{"formula": "Mo monomer on Cu(111) with a quarter of the first-layer atoms replaced by Mn", "xc": "transition-state theory on r²SCAN+rVV10 with PBEsol's prefactor", "remark": "not checked against measurements; the search for paths was incomplete; functionals disagree on its spin; the added element's arrangement is assumed; only a scale, as the barrier is under 3 kT", "Γ_hop per path in the easiest direction at 25 °C [s⁻¹]": 9.6e+11, "Γ_hop per path in the easiest direction at 100 °C [s⁻¹]": 1.3e+12, "Γ_hop per path in the easiest direction at 250 °C [s⁻¹]": 1.7e+12, "Γ_hop per path in the easiest direction at 400 °C [s⁻¹]": 2.1e+12}
{"formula": "isolated Sn adatom on W(211)", "xc": "transition-state theory on PBEsol", "remark": "the same calculation in r2SCAN+rVV10 missed its lab check on barriers", "Γ_hop per path in the easiest direction at 25 °C [s⁻¹]": 2e+06, "Γ_hop per path in the easiest direction at 100 °C [s⁻¹]": 3.2e+07, "Γ_hop per path in the easiest direction at 250 °C [s⁻¹]": 7.4e+08, "Γ_hop per path in the easiest direction at 400 °C [s⁻¹]": 4.2e+09}
{"formula": "a single Na adatom on monolayer WS2", "xc": "transition-state theory on r²SCAN+rVV10", "remark": "this method missed its lab check on barriers; only a scale, as the barrier is under 3 kT", "Γ_hop per path in the easiest direction at 100 °C [s⁻¹]": 2.2e+11, "Γ_hop per path in the easiest direction at 250 °C [s⁻¹]": 4.4e+11, "Γ_hop per path in the easiest direction at 400 °C [s⁻¹]": 6.5e+11}
{"formula": "isolated In adatom on Al(100)", "xc": "transition-state theory on r²SCAN+rVV10", "remark": "this method missed its lab check on barriers", "Γ_hop per path in the easiest direction at 25 °C [s⁻¹]": 1.3e+07, "Γ_hop per path in the easiest direction at 100 °C [s⁻¹]": 1.4e+08, "Γ_hop per path in the easiest direction at 250 °C [s⁻¹]": 2.1e+09, "Γ_hop per path in the easiest direction at 400 °C [s⁻¹]": 9.5e+09}